First-principles data

RbKAlF5 in Pmmm, #47 (strained +4.5% in shear between [010] and [100]) was studied in SevenNet-0 (machine-learned potential), where its strain-induced change in total energy equals 1.134 meV/atom and its shear stress equals 0.461 GPa.
Within DFT (PBEsol), ordered Mg0.2Cd0.8O in I-4, #82 (-0.75% uniaxial strain parallel to [001]) is found to have an average volume per atom of 15.1 A^3/atom.
ordered In0.8Ga0.2As0.2Sb0.8 in R3m, #160 was studied in DFT-LDA (remark: doubtful: it includes the strain energy of another functional's geometry), where its E_form equals -0.11 eV/atom.
Within HSE06 hybrid DFT, MgZn2In2Se6 in P1, #1 is found to have a min. optical phonon freq. at Γ (imag. as negative) of 47.21 cm^-1.
ordered PbSe0.5Te0.5 in Pmm2, #25 (+1.6% uniaxial strain parallel to [010]) was studied in PET-MAD-S 1.6 (machine-learned potential), where its average volume per atom equals 33.5 A^3/atom.
SrMgIn2Zn2 in P-3m1 (on the lattice of SrMgAg2Zn2) was studied in HSE03, where its density of states within about 0.2 eV of the Fermi energy equals 0.315 states/eV per atom.
RbLiWO4 in I-4, #82 (-2.4% uniaxial strain parallel to [001]) was studied in r2SCAN meta-GGA, where its average volume per atom equals 18.4 A^3/atom.
Within DFT (PBEsol), TaCu2Al in P4/mmm, #123 is found to have an average volume per atom of 13.9 A^3/atom.